First-principles data

crystal, space group, case, theory, remark, result, expt.
monoclinic HfS3, "P21/m, monoclinic", -, OFR2, -, calculated largest energy gap near the Fermi level 1.252 eV; calculated energy gap between occupied and unoccupied states 1.252 eV, "optical gap = 2.8 eV (ZrSe3 type, optical absorption)"
orthorhombic CsKAgSb, "Ama2, orthorhombic", -, GGA-PBEsol, -, calculated smallest direct gap 1.312 eV, -
tetragonal YPd9In2, "P4/mmm, tetragonal", "neutral N interstitial, supercell size: 24 atoms, reference: pure elements", GGA-PBEsol, -, ΔEf 1.0 eV, -
triclinic Ga3AlN2P2, "P1, triclinic", "neutral N vacancy (site 3 of 4), supercell size: 32 atoms, reference: pure elements", rev-vdW-DF2, doubtful: it includes the strain energy of another functional's geometry, ΔEf 2.1 eV, -
(1 0 0)-oriented tetragonal Sc4FeRh3 surface, "I4/mmm, tetragonal", t_film = 6.7 Å, r²SCAN, doubtful, E_vac − EF 4.0 eV, -
(1 0 1)-oriented tetragonal Fe5Pt4Pd surface, "P4/mmm, tetragonal", t_film = 10.6 Å, r²SCAN, -, calculated band gap 0.0 eV, -
(1 1 0)-oriented orthorhombic AuSn4Sb3 surface, "Pmn21, orthorhombic", t_film = 12.0 Å, HSE, -, CBM depth below vacuum 4.2 eV, -
(1 0 0)-oriented orthorhombic GaAl2As3 surface, "Cmc21, orthorhombic", t_film = 12.0 Å, GGA-PBEsol, -, CBM depth below vacuum 4.0 eV, -
AlSCl, P21/m, "Si substituting for Al, 1 in 8", r²SCAN+D3(BJ), -, calculated largest energy gap near the Fermi level 2.303 eV; calculated energy gap between occupied and unoccupied states 0.844 eV, -
(1 0 0)-oriented tetragonal CaAl2Te4 surface, "I422, tetragonal", t_film = 12.0 Å, HSE, -, ionisation energy 6.1 eV, -
monoclinic In3NPSb, "Cm, monoclinic", "neutral Sb vacancy (site 1 of 2), supercell of 36 atoms", HSE, -, density of states N(E) averaged over approximately EF ± 0.4 eV 0.074 states/eV per atom, -
Ti4In3, -, "thin (0001)-oriented layer, t_film ≈ 12 Å, surface ∥ parent {0001}_hex, Ga replacing the outermost In", GGA-PBEsol, -, magnetic moment 0.2 μ_B/atom, -
tetragonal Sr2Pd5P2, "P4/mmm, tetragonal", "Ba at the Sr position (16-fold site), substituted fraction x = 1/8", GGA-PBEsol, -, density of states N(E) averaged over approximately EF ± 0.4 eV 0.403 states/eV per atom, -
orthorhombic LaInO3, -, "P at the O position (4-fold site), substituted fraction x = 1/24", r²SCAN+D3(BJ)-ATM, -, total spin magnetic moment of the cell 1 Bohr magnetons; maximum site-projected spin moment 0.464 Bohr magnetons, -
Ti3AgS6, P-31c, "Br substituting for S, 1 in 24", TM, -, density of states N(E) averaged over approximately EF ± 0.4 eV 0.510 states/eV per atom, -
monoclinic Ga2S3, "Cc, monoclinic", "Ge at the Ga position (site 2 of 2), substituted fraction x = 1/12", HSE, doubtful: it includes the strain energy of another functional's geometry, ΔE_sub 2.4 eV, -
tetragonal Ba2AuAg3Sn4, "P-4m2, tetragonal", "In at the Au position, substituted fraction x = 1/4", rMS-RPBEl, -, density of states N(E) averaged over approximately EF ± 0.4 eV 0.442 states/eV per atom, -
KDP-type H6AsNO4, -, "S at the N position, substituted fraction x = 1/4", r²SCAN, doubtful: the cell's symmetry or starting geometry may have kept it from a lower structure, ΔE_sub 4.2 eV, -
Al3Ga2NP4, P1, -, HSE, -, calculated band gap 2.3 eV, -
(10-10)-oriented hexagonal Zr2V3Pt surface, "P63/mmc, hexagonal", t_film = 8.8 Å, r²SCAN, -, density of states N(E) averaged over approximately EF ± 0.2 eV 1.167 states/eV per atom, -
(1 1 0)-oriented orthorhombic ScCuSnS3 surface, "Cmc21, orthorhombic", t_film = 7.2 Å, HSE, -, calculated band gap 2.1 eV, -
tetragonal Hf4FeGa, "P4/mcc, tetragonal", -, r²SCAN, -, volume per atom 19 Å^3/atom, -
orthorhombic EuAgCuGe2, "F222, orthorhombic", -, MACE-MPA-0 (machine-learned potential), -, arithmetic mean of the Voigt and Reuss shear moduli 31.59 GPa; modulus of elasticity (Hill average) 82.09 GPa; Poisson's ratio (Voigt–Reuss–Hill average) 0.299; longitudinal sound velocity vl (polycrystalline) 3.758 km/s; transverse elastic wave velocity in the polycrystal 2.011 km/s; Debye temperature ΘD from the average sound velocity 246.7 K, -
hexagonal BaHSI, "P63mc, hexagonal", "Lu at the Ba position, substituted fraction x = 1/8", GGA-PBEsol, -, lattice constant a 5.051 Å; unit-cell parameter c 10.95 Å; ⟨d⟩ from the doped site to its 3 NNs 2.673 Å; per-atom volume change ΔV/V0 -6.429 %, -
Mg2Cd2STe3, Cm, -, HSE, -, formation energy per atom -0.9 eV per atom, -
Ca2MnV2O8, C2/m, -, PET-OMat-S (machine-learned potential), -, B0 122 GPa, -
tetragonal ScHfIr2, "I4/mmm, tetragonal", -, PET-OMAD-S (machine-learned potential), without LO-TO splitting, highest-frequency Γ mode without LO–TO splitting 264 cm^-1, -
(1 0 0)-oriented tetragonal YTi2Ga2 surface, "I4/mmm, tetragonal", t_film = 6.0 Å, r²SCAN, -, E_vac − EF 3.7 eV, -
rhombohedral Sn4GeTe5, "R-3m, rhombohedral", -, PET-MAD-S 1.6 (machine-learned potential), -, arithmetic mean of the Voigt and Reuss shear moduli 22.90 GPa; modulus of elasticity (Hill average) 57.42 GPa; C11 67.87 GPa; C12 17.10 GPa; C13 30.44 GPa; C33 58.00 GPa, -
(1 1 0)-oriented tetragonal PtIn5 surface, "I4/mcm, tetragonal", t_film = 10.5 Å, vdW-DF-C09, doubtful: it includes the strain energy of another functional's geometry, surface energy 0.8 J m-2, -
(0001)-oriented hexagonal MgGa2 surface, "P63/mmc, hexagonal", t_film = 13.6 Å, GGA-PBEsol, -, surface energy 1.4 J m-2, -
(1 0 0)-oriented orthorhombic BaMg2O3 surface, "Immm, orthorhombic", t_film = 3.5 Å, r²SCAN, -, ionisation energy 4.4 eV, -